{"formula": "TiMo3Ga2C2", "sg": "P3m1", "case": "Mo-site W (W(Mo)) (site 2 of 3), 1 out of 12", "xc": "r²SCAN", "substitution energy [eV]": 0.41}
{"formula": "BiSb3Te3", "sg": "C2/m", "case": "Te-site Se (Se(Te)) (next to 3 Sb), 1 out of 18", "xc": "rVV10", "substitution energy [eV]": -0.13}
{"formula": "BaAgAuS2", "sg": "C2/m", "case": "Au-site Cd (Cd(Au)), 1 out of 6", "xc": "r²SCAN+rVV10+SOC", "remark": "doubtful: it includes the strain energy of another functional's geometry", "substitution energy [eV]": 0.60}
{"formula": "Y4GeBi2Te", "sg": "P2/m", "case": "Te-site I (I(Te)), 1 out of 4", "xc": "SG4", "remark": "doubtful: it includes the strain energy of another functional's geometry", "substitution energy [eV]": 0.69}
{"formula": "rhombohedral Al4C3", "sg": "R-3m", "case": "S substituting for C (6-fold site), 1 in 21", "xc": "HSE", "remark": "doubtful: it includes the strain energy of another functional's geometry", "substitution energy [eV]": 1.64}
{"formula": "tetradymite-type Sb2SeTe2", "case": "Sb-site Bi (Bi(Sb)), 1 out of 14", "xc": "PET-OMat-S+D3(BJ) (machine-learned potential)", "substitution energy [eV]": -0.26}
{"formula": "GeSe2", "sg": "I-42d", "case": "Sc substituting for Ge, 1 in 10", "xc": "revTPSS", "remark": "doubtful: it includes the strain energy of another functional's geometry", "substitution energy [eV]": -1.56}
{"formula": "CaPd3Si2", "sg": "Imm2", "case": "Ca-site Ta (Ta(Ca)) (site 2 of 2), 1 out of 6", "xc": "TM", "remark": "doubtful: it includes the strain energy of another functional's geometry", "substitution energy [eV]": 3.09}
{"formula": "Hf3NbS8", "sg": "P-3m1", "case": "S-site Br (Br(S)) (site 3 of 4), 1 out of 24", "xc": "HSE06+D3(BJ)", "substitution energy [eV]": 0.48}
{"formula": "Sr2Au4InSn3", "sg": "C222", "case": "Au-site Pt (Pt(Au)) (site 2 of 3), 1 out of 12", "xc": "PET-OMAD-S (machine-learned potential)", "substitution energy [eV]": -0.31}
{"formula": "wolframite-type MgWO4", "sg": "P2/c", "case": "S substituting for O (next to 1 W), 1 in 16", "xc": "r²SCAN", "substitution energy [eV]": 4.53}
{"formula": "Na2AuSn3", "sg": "P63/mmc", "case": "Na-site Cd (Cd(Na)) (6-fold site), 1 out of 8", "xc": "GGA-PBEsol", "substitution energy [eV]": 0.95}
{"formula": "Ti3NbRu3Co", "sg": "Amm2", "case": "Co-site Al (Al(Co)), 1 out of 4", "xc": "MACE-MPA-0 (machine-learned potential)", "substitution energy [eV]": 0.23}
{"formula": "Co4Ga3Sn", "sg": "R-3m", "case": "Sn-site Sb (Sb(Sn)), 1 out of 4", "xc": "PET-OMat-S (machine-learned potential)", "substitution energy [eV]": 0.28}
{"formula": "ScHfZr2N", "sg": "P2/m", "case": "Sc-site W (W(Sc)), 1 out of 6", "xc": "MACE-MPA-0 (machine-learned potential)", "substitution energy [eV]": 0.87}
{"formula": "rhombohedral LaCuO3", "case": "Cu-site Al (Al(Cu)), 1 out of 8", "xc": "GGA-PBEsol", "remark": "doubtful", "substitution energy [eV]": -5.84}
{"formula": "MgZr2", "sg": "C2/m", "case": "Hf substituting for Zr, 1 in 24", "xc": "r²SCAN+SOC", "remark": "doubtful: it includes the strain energy of another functional's geometry", "substitution energy [eV]": 0.02}
{"formula": "Si2CN4", "sg": "Pc", "case": "Mg substituting for Si, 1 in 8", "xc": "LDA", "remark": "doubtful: it includes the strain energy of another functional's geometry", "substitution energy [eV]": 4.64}
{"formula": "rock-salt BaO", "sg": "Fm-3m", "case": "Si substituting for O, 1 in 27", "xc": "r²SCAN+D3(BJ)", "substitution energy [eV]": 8.67}
{"formula": "Y3ZnAl2", "sg": "P4/mmm", "case": "Al-site Si (Si(Al)), 1 out of 8", "xc": "SevenNet-l3i5 (machine-learned potential)", "substitution energy [eV]": -0.48}
{"formula": "Ba2Au", "sg": "I4/mmm", "case": "Ba-site Ca (Ca(Ba)), 1 out of 18", "xc": "HSE", "substitution energy [eV]": 0.11}
{"formula": "In2PBi", "sg": "I-42d", "case": "Bi-site Sn (Sn(Bi)), 1 out of 8", "xc": "MACE-MPA-0 (machine-learned potential)", "substitution energy [eV]": 0.11}
{"formula": "MgV2O6", "sg": "C2/m", "case": "O-site Se (Se(O)) (5-fold site), 1 out of 36", "xc": "HSE", "remark": "doubtful: it includes the strain energy of another functional's geometry", "substitution energy [eV]": 4.05}
{"formula": "La2NiCuGe4", "sg": "C2", "case": "Ge-site Si (Si(Ge)) (site 2 of 4), 1 out of 16", "xc": "HSE", "substitution energy [eV]": 0.08}